First-principles data

[DFT (PBEsol)] HfAuGa (F-43m, #216): K0 = 137 GPa
[DFT (r2SCAN)] Al2Ir (Pmmm): K0 = 184 GPa